First-principles data

2H-MoTe2 (space group P63/mmc) with V replacing 4.17% of the Mo atoms (5.4×10²⁰ cm⁻³), layered bulk, neutral dopants in a periodic supercell, undoped r2SCAN+rVV10 lattice parameters, without SOC; r²SCAN on r²SCAN+rVV10 geometries (remark: not checked against measurements); shift on doping of the lowest level into which the conduction band edge splits 0.019 eV; spectral weight of the lowest level into which the conduction band edge splits 90 %; shift on doping of the second-lowest level into which the conduction band edge splits 0.091 eV; spectral weight of the second-lowest level into which the conduction band edge splits 9 %
ordered Hf0.5Zr0.5O2 [Pc], Sc-W pair (Sc_{Hf}–W_{Hf}), polar orthorhombic phase, Hf and Zr in alternate (001) planes, charge 0, spin 1/2, about C1 symmetry, nucleus: W with 7 O at 1.94 to 2.23 Å, part of the defect and with the most spin; HSE06 (remark: transition-metal guests' couplings missed their lab check; much of the isotropic part may be the PAW potential's error; the PAW potential made test molecules' isotropic parts too large; the orbital term is left out, and may be large; the isotropic part lacks core polarization; in a test radical the isotropic part was over 25% off the all-electron value); isotropic ¹⁸³W hyperfine coupling a -177 MHz
amorphous In-Ga-O with In:Ga = 1:5, O atom (bonded to 1 In and 2 Ga at 1.81 to 2.15 Å), melt-quench model no. 6, without defects; r2SCAN (remark: such values missed their lab check; a learned potential made the glass); quadrupole coupling C_Q of ¹⁷O 4.32 MHz; field-gradient asymmetry η 0.70
AlH(acac)* → AlH* + acac* on RuAl(110) (Al/Ru termination), acac: acetylacetonate; RPBE//rev-vdW-DF2 (remark: DFT didn't follow the whole path); activation barrier from the adsorbed reactant 2.48 eV
Si2ON2 [Cmc21], B on O's site; r²SCAN with HSE06 band edges (remark: a further charge may be stable); lowest stable charge -3 e
Ca-substituted wurtzite Zn0.67Mg0.33O (16.7% cation-site substitution), zero stress, single Zn24Mg16Ca8O48 SQS, monodomain state; HSE06 (remark: not checked against measurements); elastic constant C11 182 GPa; elastic constant C12 106 GPa; elastic constant C13 96 GPa; elastic constant C33 141 GPa; elastic constant C44 45 GPa
gaseous Zn(OH)(acac), name: (acetylacetonato)(hydroxo)zinc; binary-encounter-Bethe (BEB) theory on G0W0 levels//ωB97X-D3(BJ) (remark: not checked against measurements); total electron-impact ionization cross section at 10 eV 0.0982 Å²; total electron-impact ionization cross section at 12 eV 0.678 Å²; total electron-impact ionization cross section at 15 eV 2.12 Å²; total electron-impact ionization cross section at 20 eV 5.73 Å²; total electron-impact ionization cross section at 30 eV 11.5 Å²; total electron-impact ionization cross section at 50 eV 17.1 Å²
anatase TiO2 with 3 B for Ti and 1 interstitial B in 16 formula units, lowest arrangement found, stress-free, space group P1; r²SCAN+rVV10 (remark: not checked against measurements); mean bond length of Ti 1.928 Å; effective coordination number of Ti 5.4; mean bond length of B 1.397 Å; effective coordination number of B 3.2
layered hexagonal AlN (layers constrained to be planar) doped with 6.25% Mg on the cation sublattice and charge-compensated by 2.08% vacancies on the N sublattice, zero pressure, one Al45Mg3N47 SQS; PBEsol (remark: not checked against measurements); energy relative to the wurtzite phase 126.6 meV per formula unit
amorphous In-Ga-Zn oxide (In:Ga:Zn = 1:2:1), O atom (bonded to 2 In and 2 Ga; 3.97 Å from the defect) at an O vacancy with one H 2.3 Å away (charge -1; as H on metal; the missing O was bonded to 1 In, 2 Ga and 1 Zn; the metals nearest to the vacant site are Ga at 1.6 Å, In at 1.7 Å, Ga at 2.5 Å, Zn at 2.6 Å and In at 3.7 Å); LAK on r²SCAN geometries (remark: such values missed their lab check; a learned potential made the glass; metals trap two of the electrons, and in HSE06 such forms are almost never as stable as charge +1; the sign means little, as η is near 1); quadrupole coupling C_Q of ¹⁷O -2.54 MHz
net deposition reaction WOCl4 (g) + 1⁄2 CH3CH(CH3)OH (g) -> W (s) + 3⁄2 CO (g) + 4 HCl (g); ωB97M(2) with measured sublimation enthalpies (remark: the same calculation in ωB97M-V missed its lab check); reaction enthalpy at 298 K 3.24 eV
TiSi2O6 in non-crystalline form, one CO molecule, deepest energy well in a single cell, centered 3.12 Å from the closest atom of the undisturbed matrix, with a closest contact of 2.44 Å between C and Ti; r²SCAN on r²SCAN+rVV10 geometries (remark: not checked against measurements; a learned potential made the glass); solution energy (from the free gas, negative if bound) -0.33 eV
adsorbate-free Au(111) surface, ordered monolayer of the phosphonic acid C7H9O3P (R-PO(OH)2 → RPO3H* + ½ H2, R = benzyl), Γ = 4.58 molecules nm⁻², 2/cell; r²SCAN+rVV10 on rev-vdW-DF2 geometries (remark: this kind of calculation missed its lab check; such changes were mostly too negative; without the herringbone reconstruction); change in work function on coating -0.10 eV
amorphous 3:2:1 indium-gallium-zinc oxide, metal atom (of those within 4 Å) whose 1s level changes most at an O vacancy (charge +2); r²SCAN ΔSCF (remark: not checked against measurements; a learned potential made the glass; without the cell's charged background, about 0.2 eV higher per unit of positive charge; some sites aren't minima in HSE06; some sites include a lasting rearrangement of the glass); core-level In 3d binding-energy shift (relative to its element's mean in the defect-free film, mean over 18 sites where that is In) 0.44 eV; core-level In 3d binding-energy shift (relative to its element's mean in the defect-free film, lowest of 18 sites where that is In) 0.17 eV; core-level In 3d binding-energy shift (relative to its element's mean in the defect-free film, highest of 18 sites where that is In) 0.77 eV
the reaction SiH2I2* → SiHI2* + H* on Si-terminated NbSi2(10-12) precovered with 16.3 F per nm², 1.53 nm² cell; harmonic transition-state theory on r²SCAN+rVV10//rev-vdW-DF2 (remark: the same calculation in rev-vdW-DF2 missed its lab check on clean surfaces' barriers; the layer has a lower arrangement that the search missed; the surface itself rearranges; the layer rearranges into a higher form than its reference, and a lower one may exist; may include a further rebuilding of the surface; only an estimate, as no saddle converged); log10 of the reaction probability per collision from the gas (300 °C, if the layer doesn't block it) -19.9
excess nitrogen atom in a-Ta50C25N25, averaged over the simulated samples; r2SCAN (remark: not checked against measurements; a cell of the glass isn't fully settled; the settled glass's own saddles weren't calculated, which makes the barrier unsure; leaves out a cell with no converged saddle; exchange with the host's own atoms wasn't searched, and may be easier; a learned potential made the glass); zero-point correction to the activation energy of permeation (from N2 gas) 0.00 eV